P-6m2 MoP(0001) on I4122 CdAs2(110) by r2SCAN+rVV10 with HSE06 band edges (remark: this method failed a lab check: a barrier's change between two metals on one substrate) => Ec − EF at the interface 0.69 eV, EF − Ev at the interface 0.22 eV
Ga2AsSb(001) contacted by niobium monoboride by r2SCAN with HSE06 band edges (remark: this method failed its lab check) => Ec − EF at the interface 0.28 eV, EF − Ev at the interface 0.13 eV
I41md TaAs(101) on P21/c SrBiO3(10-1) by r2SCAN+rVV10 with HSE06 band edges (remark: this method failed a lab check: a barrier's change between two metals on one substrate) => Ec − EF at the interface -0.02 eV, EF − Ev at the interface 1.11 eV
Zr2Co on 4H-SiC(0001) by r2SCAN with HSE06 band edges (remark: this method failed its lab check) => Ec − EF at the interface 1.20 eV, EF − Ev at the interface 1.94 eV